First-principles data

Crystal	System	Method	Remark	Result
slab model of the orthorhombic Pbcn HfO₂ (111) surface (free-standing, 5 cation layers)	indexed on a 4.9 × 5.7 × 5.2 Å cell, with 1 HF taken up on each face per 48 Å² cell	LDA on r²SCAN+rVV10 geometries	not checked against measurements; it may have no barrier to the lower form; only metastable	surface energy σ (mean of both faces, relative to the crystal and free HF at 0 K) 0.66 J/m²; formation energy relative to monoclinic P21/c bulk and gas-phase HF at 0 K 381.7 meV per cation
a free-standing (11-20) film of 8 cation layers cut from hexagonal (P-3m1) La2O3	indexed on a 3.9 × 3.9 × 6.1 Å cell, with 2 HF taken up on each face per 41 Å² cell	PBEsol on r²SCAN+rVV10 geometries	not checked against measurements	surface energy σ (mean of both faces, relative to the crystal and free HF at 0 K) -0.68 J/m²; energy relative to bulk hexagonal (P-3m1) phase and free HF at 0 K -220.4 meV per cation; binding energy per adsorbed HF relative to the pristine film (negative for favorable binding) -2.265 eV
t-Hf₀.₅Zr₀.₅O₂ (100) slab in vacuum (P42/nmc, 8 cation layers)	indexed on a 3.6 × 3.6 × 5.2 Å cell, Hf and Zr in alternate planes, bare	r²SCAN on r²SCAN+rVV10 geometries	not checked against measurements; it may have no barrier to the lower form; only metastable	surface energy σ (mean of both faces) 1.65 J/m²; excess energy over the monoclinic bulk crystal (space group P21/c) 590.0 meV per cation